First-principles data

Q: What does r²SCAN+rVV10 give for the reaction CH2* → CH* + H* (decomposition of an adsorbed fragment; the group's H moves to a surface Ge atom that is two bonds from its site) bridging the two atoms of one dimer (Ge and Ge) on clean Ge(001)-(2×1) apart from the reaction site (slab model with a 2.56 nm² lateral cell) (remark: other bonds change too; the initial surface has a lower form; the surface rearranged as it relaxed)?
A: The ΔZPE of reaction is -0.11 eV.

Task: estimate the optB88-vdW on rev-vdW-DF2 geometries result for an ordered monolayer of the phosphonic acid C18H39O3P (R-PO(OH)2 → RPO3* + H2, R = octadecyl) on bare Al(111) substrate (coverage 4.84 molecules nm⁻², 1 per surface cell) (remark: not checked against measurements; noisy by about 0.05 eV).
Answer: work function of the surface without the monolayer 4.26 eV